First-principles data

## α-Ga₂O₃ (R-3c) containing 2.6×10²¹ cm⁻³ substitutional Ti on Ga sites (6.25% site fraction), q = 0 dopants in a periodic supercell, undoped-host r2SCAN lattice parameters, 1 site symmetry, scalar-relativistic
HSE06 on r2SCAN geometries results
remark: not checked against measurements; another form is close in energy, and other methods may prefer it
share of the conduction band edge on Ti: 0.7 %
spin splitting of the conduction band edge (minority minus majority): 0.011 eV